Computed values

Formula & System & Theory & Remark & Result \\
\hline
lone Mo ad-atom on Ag(110) & - & RPBE & the same calculation in r2SCAN+rVV10 missed its lab check on barriers; the adatom is metastable, as it's lower once it enters or rearranges the surface & minimum activation energy for surface diffusion by hopping 0.137 eV; second-lowest directional hopping barrier for surface diffusion 0.960 eV; surface exchange barrier 0.137 eV \\
the reaction Ti(CH3CH(CH3)O)2* + H* → Ti(CH3CH(CH3)O)* + CH3CH(CH3)OH* on Al-terminated γ-TiAl(110) & - & harmonic transition-state theory on RPBE//rev-vdW-DF2 & may include the slab's own magnetism; the saddle is only one stage's, and another may be higher; DFT didn't follow the whole path & log10 of the forward rate constant in s⁻¹ at 200 °C, per site at unit coverages -9.2; log10 of the forward rate constant in s⁻¹ at 300 °C, per site at unit coverages -5.1; log10 of the forward rate constant in s⁻¹ at 400 °C, per site at unit coverages -2.3 \\
amorphous InGaZnO4 of low density (5.53 g/cm³) & Zn atom (bonded to 3 O and 1 H; to 3 O without the defect; 1.71 Å from the defect) at an O vacancy holding two H (charge 0; as two H on metals; the missing O was bonded to 1 Ga and 2 Zn; nearest metals Zn at 1.7 Å, Ga at 2.2 Å, Zn at 2.6 Å, Zn at 3.3 Å and Ga at 3.7 Å) & LAK on r2SCAN geometries & such values missed their lab check; a learned potential made the glass; includes a lasting rearrangement of the glass & zinc-67 quadrupolar coupling C_Q -10.4 MHz \\
Σ5 (210)[001] symmetric tilt grain boundary in fluorite NiSi2 & - & LAK + Landauer transport & the same calculation in r2SCAN missed its lab check on pure metals' clean boundaries; a lower structure may exist & ASR (area-specific resistance) 4.74 fΩ m²; mean electron reflection probability 70.9 %; areal Landauer conductance 0.1496 ×10¹⁵ S/m² \\
gas-phase protolysis Ru(EtCp)(dmpd) + HI → Ru(EtCp)I + Hdmpd & Hdmpd: 2,4-dimethyl-1,3-pentadiene, dmpd: 2,4-dimethylpentadienyl & PBE0-D3(BJ)//ωB97X-D3(BJ) & the same calculation in ωB97M-V missed its lab check on activation energies; a far lower saddle may exist & relative enthalpy ΔH of the singlet TS in step 1 of 2 at 298 K (separated reactants as zero) -19.2 kJ/mol \\
Si$_{0.5}$Ge$_{0.5}$(100)-(2×1):H with one H per dimer atom & C atom (in C7H7O; bonded to 2 H, O and C) of reacted benzaldehyde (turned into C7H7O (with H from the slab, on Si)), surface concentration Γ = 0.82 nm⁻² & r2SCAN ΔSCF on r2SCAN+rVV10 geometries & not checked against measurements; one random arrangement of the alloy; other products may be lower & core-level C 1s binding-energy shift (relative to C bonded to H, O and C in gaseous benzaldehyde) -1.92 eV; initial-state part of the C 1s shift (relative to C bonded to H, O and C in gaseous benzaldehyde) -0.39 eV; final-state (screening) part of the C 1s shift (relative to C bonded to H, O and C in gaseous benzaldehyde) -1.53 eV \\
*MoO$_{2}$I → *MoOI + *O over Mo(110) & - & optB88-vdW//rev-vdW-DF2 & the same calculation in rev-vdW-DF2 missed its lab check; a bond is so stretched that an adsorbate may be little more than its pieces; the saddle has no imaginary mode on a rigid slab; an earlier saddle may be higher & E$_{TS}$ − E$_{IS}$, with the adsorbed reactant as initial state 0.26 eV \\
non-crystalline In–Ga–Zn oxide with [In]:[Ga]:[Zn] = 5:1:3 & In atom (bonded to 5 O; to 6 O without the defect; 3.77 Å from the defect) at interstitial H (charge -1; as a hydroxyl; nearest metals Ga at 2.4 Å, Ga at 2.6 Å, Zn at 2.6 Å, In at 2.7 Å and In at 2.8 Å) & LAK on r2SCAN geometries & such values missed their lab check, which had only other elements; a learned potential made the glass; it may ionize in a larger cell; metals trap two of the electrons, and in HSE06 such forms are almost never as stable as charge +1; includes a lasting rearrangement of the glass; the sign means little, as η is near 1 & quadrupole coupling constant C_Q of ¹¹⁵In -178 MHz \\
clean TiN(100) & C atom (bonded to 2 H, N and C; one of 3 alike) of intact adsorbed NEt3, surface concentration Γ = 0.86 nm⁻² & r2SCAN on r2SCAN+rVV10 geometries & - & C Bader charge (ground state) 0.34 e \\
Al in place of one Si atom 5.4 Å below the Si-terminated C49-TiSi2(021) surface & axes a < c < b & RPBE on rescaled rev-vdW-DF2 geometries & the same calculation in rev-vdW-DF2 missed its lab check on pure metals; the real surface would probably be partly covered by its own adatoms & ΔE$_{sub}$ (Al from Al(s), Si to Si(s)) 0.31 eV \\
non-crystalline In–Ga–Zn oxide with [In]:[Ga]:[Zn] = 1:1:4 & O atom (bonded to 1 Ga and 3 Zn; 3.36 Å from the defect) at interstitial H (charge -1; as H on metal; nearest metals Zn at 1.7 Å, Zn at 1.8 Å, Zn at 2.2 Å, Zn at 2.7 Å and Zn at 2.9 Å) & HSE06 on r2SCAN geometries & such values missed their lab check; a learned potential made the glass; usually not the lowest form at this charge & ¹⁷O C_Q 2.86 MHz \\
oxygen interstitial (O_i) in amorphous In-Ga oxide with In:Ga = 1:1 & site that forms a peroxide in charge state 0, with one O bonded to Ga at 2.00 Å and In at 2.16 Å and the other to In at 2.22, 2.34 and 2.53 Å & DD-PBE0 & a learned potential made the glass; not checked against measurements, and a related check on crystals missed; a single hole may be bound too weakly; one site in one model & effective correlation energy U_eff -0.84 eV \\